TiSiO4 (Cmmm), (100) surface, 12.6 Å film
functional: r2SCAN
electron affinity: 6.2 eV